Calculations on mercuric sulfide (HgS) in Pnma with mTASK yield a theoretical E$_{gap}$ of 2.38 eV. Experimentally, HgS (red HgS, P3121) has a band gap of 2.1 eV.